According to r2SCAN, W2CuSn (space group P4/nmm) has an E$_{form}$ of 0.18 eV per atom.

At the r²SCAN+rVV10 level, Ir2WO7 (space group P21/c) shows a calculated density of 9.87 g/cm3, a signed distance to the hull of all other phases (positive above) of 79 meV/atom, a cohesive energy (E$_{coh}$) of 5.80 eV per atom and a N(E$_{F}$) of 0.28 per eV per atom.

According to r2SCAN, inverse spinel MgGa$_{2}$O$_{4}$ (space group Imma, #74) has a net spin moment of 0.00 μB per atom.

At the r²SCAN+rVV10 level, monoclinic Mn$_{7}$As$_{3}$ (space group C2/m, #12) shows a V/N of 14.7 Å3/atom.

According to r2SCAN, cubic Sc$_{16}$ZnGa$_{7}$Al$_{8}$ (space group Fm$\bar{3}$m, #225) has an E$_{form}$ of -0.53 eV per atom.

At the r2SCAN level, triclinic CuZn$_{9}$O$_{10}$ (space group P1, #1) shows a K$_{0}$ of 147 GPa.

According to r2SCAN, tetragonal CuW$_{2}$O$_{6}$ (space group P4/mmm, #123) has a net spin moment of 0.00 μB per atom.

According to r2SCAN, orthorhombic ScNiSi$_{2}$ (space group Cmcm, #63) has an E$_{form}$ of -0.77 eV per atom.

According to r2SCAN, TaNb2C2 (space group P-3m1) (no spin) has a calculated density of 10.01 g/cm3, a cohesive energy (E$_{coh}$) of 7.80 eV per atom and a N(E$_{F}$) of 0.559 per eV per atom.

At the r²SCAN+rVV10 level, monoclinic TiSeF$_{8}$ (space group P2$_{1}$/c, #14) shows a calculated band-gap energy of 4.99 eV.

At the r²SCAN+rVV10 level, rhombohedral Sr$_{12}$Pb$_{4}$Po$_{3}$Te$_{13}$ (space group R$\bar{3}$m, #166) shows a calculated density of 5.88 g/cm3, a signed distance to the hull of all other phases (positive above) of 5 meV/atom and a cohesive energy (E$_{coh}$) of 3.96 eV per atom.

According to r2SCAN, Mn3CoPd2 (space group P4/mmm) has a V/N of 14.0 Å3/atom.

According to PBEsol, the (114) surface of Co5AlSi2 (space group Immm) has a surface energy per unit area of 2.07 J m-2.

At the r2SCAN level, cubic Ba$_{3}$Os$_{4}$O$_{12}$ (space group Im$\bar{3}$m, #229) shows a V/N of 13.1 Å3/atom.

According to r²SCAN+rVV10, rhombohedral YSn$_{2}$S$_{3}$Cl (space group R3m, #160) has an E$_{form}$ of -1.21 eV per atom.

At the r2SCAN level, monoclinic GdSc$_{3}$O$_{6}$ (space group Pc, #7) (remark: the magnetic order is undecided) shows a largest atomic magnetic moment of 6.84 μ_B, a magnetization of 0.00 T and an energy by which FM order is favored over the best competing order of -1 meV per magnetic atom.